| crystal | space group | functional | result |
|---|---|---|---|
| Ti2HfGeC4 | P3m1, trigonal | PET-OMat-S (machine-learned potential) | VRH shear modulus G 51.49 GPa; Young's modulus E in the Hill approximation 138.7 GPa; second-order elastic constant C11 243.7 GPa; second-order elastic constant C12 124.3 GPa; second-order elastic constant C13 124.0 GPa; second-order elastic constant C33 161.2 GPa |
| ZnLi2Si | F-43m, cubic | DFT (PBEsol) | VRH shear modulus G 55.43 GPa; Young's modulus E in the Hill approximation 127.8 GPa; second-order elastic constant C11 104.8 GPa; second-order elastic constant C12 39.51 GPa; second-order elastic constant C44 78.99 GPa |
| Ga3AlNP3 | Pmm2 | GFN1-xTB (tight binding) | VRH shear modulus G 38.86 GPa; Young's modulus E in the Hill approximation 98.93 GPa; νH 0.273; Vickers hardness HV from an empirical formula 5.867 GPa; longitudinal sound velocity vl (polycrystalline) 5.875 km/s; transverse acoustic velocity vT in polycrystalline form 3.283 km/s |
| InNaO2 | R-3m, rhombohedral | DFT (PBEsol) | VRH shear modulus G 58.32 GPa; Young's modulus E in the Hill approximation 146.2 GPa; second-order elastic constant C11 221.8 GPa; second-order elastic constant C12 74.73 GPa; second-order elastic constant C13 44.78 GPa |
| Zr3ON | R-3, rhombohedral | SevenNet-l3i5 (machine-learned potential) | VRH shear modulus G 73.17 GPa; Young's modulus E in the Hill approximation 197.2 GPa; second-order elastic constant C11 292.3 GPa; second-order elastic constant C12 145.6 GPa; second-order elastic constant C13 182.6 GPa; second-order elastic constant C33 357.9 GPa |
| AlGa2AgLa | Imm2, orthorhombic | SevenNet-l3i5 (machine-learned potential) | VRH shear modulus G 17.70 GPa; Young's modulus E in the Hill approximation 49.13 GPa; νH 0.388; longitudinal sound velocity vl (polycrystalline) 3.871 km/s; transverse acoustic velocity vT in polycrystalline form 1.657 km/s; elastic Debye temperature θD 201.2 K |
| LiBiH6 | P312 | PET-MAD-S 1.6 (machine-learned potential) | VRH shear modulus G 11.90 GPa; Young's modulus E in the Hill approximation 29.80 GPa; second-order elastic constant C11 36.42 GPa; second-order elastic constant C12 14.08 GPa; second-order elastic constant C13 8.47 GPa; second-order elastic constant C33 45.85 GPa |
| SnZr4PN2 | P-6m2, hexagonal | MACE-MPA-0 (machine-learned potential) | VRH shear modulus G 86.02 GPa; Young's modulus E in the Hill approximation 220.4 GPa; second-order elastic constant C11 265.2 GPa; second-order elastic constant C12 107.3 GPa; second-order elastic constant C13 123.6 GPa; second-order elastic constant C33 274.9 GPa |
| K2CdThTe4 | P2/m | PET-MAD-S 1.6 (machine-learned potential) | VRH shear modulus G 16.43 GPa; Young's modulus E in the Hill approximation 41.04 GPa; νH 0.249; longitudinal sound velocity vl (polycrystalline) 3.034 km/s; transverse acoustic velocity vT in polycrystalline form 1.754 km/s; elastic Debye temperature θD 175.2 K |
| GaSr2O3H | I4mm, tetragonal | MACE-MPA-0 (machine-learned potential) | VRH shear modulus G 47.03 GPa; Young's modulus E in the Hill approximation 118.6 GPa; second-order elastic constant C11 147.5 GPa; second-order elastic constant C12 65.47 GPa; second-order elastic constant C13 53.27 GPa; second-order elastic constant C33 113.3 GPa |
| RbLi5Bi2 | P3m1 | DFT (PBEsol) | VRH shear modulus G 10.14 GPa; Young's modulus E in the Hill approximation 25.43 GPa; second-order elastic constant C11 49.35 GPa; second-order elastic constant C12 11.69 GPa; second-order elastic constant C13 3.29 GPa; second-order elastic constant C33 28.27 GPa |
| CdZnRb2OSe2 | Cm, monoclinic | SevenNet-l3i5 (machine-learned potential) | VRH shear modulus G 11.82 GPa; Young's modulus E in the Hill approximation 30.12 GPa; max. Γ phonon freq. (computed cell) 559.9 cm⁻¹; νH 0.274; longitudinal sound velocity vl (polycrystalline) 2.876 km/s; transverse acoustic velocity vT in polycrystalline form 1.605 km/s |